DFT results

Rh₅UZn₂ (I4/mmm) by r2SCAN meta-GGA -> volume-normalised absorption cross-section of a small spherical particle in water over 400–700 nm 8.3 μm²/μm³, volume-normalised absorption cross-section of a small spherical particle in water over 700–1350 nm 3.0 μm²/μm³
Au₂PdPt₄ (Cmmm) by r2SCAN meta-GGA -> volume-normalised absorption cross-section of a small spherical particle in water over 400–700 nm 15 μm²/μm³, volume-normalised absorption cross-section of a small spherical particle in water over 700–1350 nm 2.6 μm²/μm³
Y3RhCu2 (P-3m1) by r2SCAN meta-GGA -> volume-normalised absorption cross-section of a small spherical particle in water over 400–700 nm 25 μm²/μm³, volume-normalised absorption cross-section of a small spherical particle in water over 700–1350 nm 7.8 μm²/μm³
Cu₂MgPt₃ (Cmmm) by r2SCAN meta-GGA -> volume-normalised absorption cross-section of a small spherical particle in water over 400–700 nm 18 μm²/μm³, volume-normalised absorption cross-section of a small spherical particle in water over 700–1350 nm 4.7 μm²/μm³
P₇Ru₁₂Sr₂ (P-6) by r2SCAN meta-GGA -> volume-normalised absorption cross-section of a small spherical particle in water over 400–700 nm 13 μm²/μm³, volume-normalised absorption cross-section of a small spherical particle in water over 700–1350 nm 4.2 μm²/μm³
LaAu3Bi (Cmcm) by r2SCAN meta-GGA -> volume-normalised absorption cross-section of a small spherical particle in water over 400–700 nm 21 μm²/μm³, volume-normalised absorption cross-section of a small spherical particle in water over 700–1350 nm 5.0 μm²/μm³
Au₅PdY₆ (Cmmm) by r2SCAN meta-GGA -> volume-normalised absorption cross-section of a small spherical particle in water over 400–700 nm 32 μm²/μm³, volume-normalised absorption cross-section of a small spherical particle in water over 700–1350 nm 5.7 μm²/μm³
C15 ZrFe2 (Fd-3m) by r2SCAN meta-GGA -> volume-normalised absorption cross-section of a small spherical particle in water over 400–700 nm 13 μm²/μm³, volume-normalised absorption cross-section of a small spherical particle in water over 700–1350 nm 3.4 μm²/μm³
La5YIn6 (Immm) by r2SCAN meta-GGA -> volume-normalised absorption cross-section of a small spherical particle in water over 400–700 nm 17 μm²/μm³, volume-normalised absorption cross-section of a small spherical particle in water over 700–1350 nm 3.9 μm²/μm³
Ca₂Ga₃NiZn₄ (P-4m2) by r2SCAN meta-GGA -> volume-normalised absorption cross-section of a small spherical particle in water over 400–700 nm 20 μm²/μm³, volume-normalised absorption cross-section of a small spherical particle in water over 700–1350 nm 4.9 μm²/μm³
Ag₄Au₅Zn (P4/mmm) by r2SCAN meta-GGA -> volume-normalised absorption cross-section of a small spherical particle in water over 400–700 nm 33 μm²/μm³, volume-normalised absorption cross-section of a small spherical particle in water over 700–1350 nm 1.0 μm²/μm³
ZrIn2 (Pnma) by r2SCAN meta-GGA -> volume-normalised absorption cross-section of a small spherical particle in water over 400–700 nm 12 μm²/μm³, volume-normalised absorption cross-section of a small spherical particle in water over 700–1350 nm 5.4 μm²/μm³
Ag₂Ga₃La₃ (Cmcm) by r2SCAN meta-GGA -> volume-normalised absorption cross-section of a small spherical particle in water over 400–700 nm 21 μm²/μm³, volume-normalised absorption cross-section of a small spherical particle in water over 700–1350 nm 6.0 μm²/μm³
Cu₃Ga₃Ti₂ (Pmmm) by r2SCAN meta-GGA -> volume-normalised absorption cross-section of a small spherical particle in water over 400–700 nm 14 μm²/μm³, volume-normalised absorption cross-section of a small spherical particle in water over 700–1350 nm 7.8 μm²/μm³
Ge₂NbSb₂Ti (P4mm) by r2SCAN meta-GGA -> volume-normalised absorption cross-section of a small spherical particle in water over 400–700 nm 6.6 μm²/μm³, volume-normalised absorption cross-section of a small spherical particle in water over 700–1350 nm 3.2 μm²/μm³
CaTi4Ir5 (P4/mmm) by r2SCAN meta-GGA -> volume-normalised absorption cross-section of a small spherical particle in water over 400–700 nm 9.2 μm²/μm³, volume-normalised absorption cross-section of a small spherical particle in water over 700–1350 nm 5.2 μm²/μm³
Cu₃Pd₇ (C2/m) by r2SCAN meta-GGA -> volume-normalised absorption cross-section of a small spherical particle in water over 400–700 nm 17 μm²/μm³, volume-normalised absorption cross-section of a small spherical particle in water over 700–1350 nm 3.5 μm²/μm³
Hf₂SiZn (P2₁/m) by r2SCAN meta-GGA -> volume-normalised absorption cross-section of a small spherical particle in water over 400–700 nm 15 μm²/μm³, volume-normalised absorption cross-section of a small spherical particle in water over 700–1350 nm 7.5 μm²/μm³
C₂Se₂TiZr₃ (P3m1) by r2SCAN meta-GGA -> volume-normalised absorption cross-section of a small spherical particle in water over 400–700 nm 19 μm²/μm³, volume-normalised absorption cross-section of a small spherical particle in water over 700–1350 nm 6.0 μm²/μm³
Ca2Pd2Sn (Fdd2) by r2SCAN meta-GGA -> volume-normalised absorption cross-section of a small spherical particle in water over 400–700 nm 26 μm²/μm³, volume-normalised absorption cross-section of a small spherical particle in water over 700–1350 nm 4.7 μm²/μm³
NiCuZn2 (Pmmn) by r2SCAN meta-GGA -> volume-normalised absorption cross-section of a small spherical particle in water over 400–700 nm 20 μm²/μm³, volume-normalised absorption cross-section of a small spherical particle in water over 700–1350 nm 4.5 μm²/μm³
AgZn4Ga3 (C2/m) by r2SCAN meta-GGA -> volume-normalised absorption cross-section of a small spherical particle in water over 400–700 nm 6.5 μm²/μm³, volume-normalised absorption cross-section of a small spherical particle in water over 700–1350 nm 1.6 μm²/μm³
TaZr (P4/nmm) by r2SCAN meta-GGA -> volume-normalised absorption cross-section of a small spherical particle in water over 400–700 nm 18 μm²/μm³, volume-normalised absorption cross-section of a small spherical particle in water over 700–1350 nm 3.8 μm²/μm³
GeSbV (P4/nmm) by r2SCAN meta-GGA -> volume-normalised absorption cross-section of a small spherical particle in water over 400–700 nm 5.8 μm²/μm³, volume-normalised absorption cross-section of a small spherical particle in water over 700–1350 nm 2.1 μm²/μm³